First-principles data

formula, symmetry, system, theory, remark, result
"fluorinated monoclinic HfO2(-111), with 18.3 F per nm²", -, "band of the Hf-F stretch of F bonded to Hf (6 modes per cell), 1.3 nm² cell", rev-vdW-DF2, not checked against measurements, absolute IR intensity A per cell (E-field perpendicular to the surface) 200 km/mol
LaPdIn2, "Cmcm, orthorhombic", "r²SCAN geometry, a < c < b setting", r2SCAN with spin–orbit coupling + Boltzmann transport with a constant mean free path, the same calculation in r2SCAN missed its lab check; a component's sign depends on the scattering that is assumed, "ordinary low-field Hall coefficient R_H for B ∥ a at 295 K (negative for electrons) 2.31 ×10⁻¹⁰ m³/C; ordinary Hall coefficient for B ∥ b and ω_cτ ≪ 1 at 295 K (R_H < 0 for electrons) 2.77 ×10⁻¹⁰ m³/C; normal Hall coefficient at 295 K in a weak magnetic field parallel to c (negative for n-type conduction) -0.287 ×10⁻¹⁰ m³/C; 295 K ordinary Hall coeff. (low field, avg. over directions, − for electrons, + for holes) 1.60 ×10⁻¹⁰ m³/C"
LuRu, Pm-3m, r2SCAN structure, HSE06 + Boltzmann transport with a constant mean free path, the same calculation in r2SCAN missed its lab check, n_H(295 K) from the magnitude of the mean Hall coefficient 8.23 ×10²² cm⁻³; 295 K Hall mobility per nm of MFP 0.987 cm²/(V s)
"short-circuited Pt/PbTiO3/Pt heterostructure (tetragonal P4mm film, all layers (001)-oriented)", -, "17 cation planes thick, ending in TiO2, fcc Pt strained to fit the film, abrupt single-domain model, with Nb in place of all the outermost cations at its top interface, polarized toward the top interface, at the interface that the polarization points away from", r2SCAN+rVV10, not checked against measurements, interface distance d from the film's terminal cations to the electrode's first atomic layer 2.35 Å; buckling of the first electrode layer 0.00 Å; σ_Bader (electrode half next to the interface) 1.66 e/nm²; average atoms-in-molecules (AIM) charge q(O) of the film's outermost oxygen -1.09 e; maximum height of the film's O atoms above its outermost cation plane 0.29 Å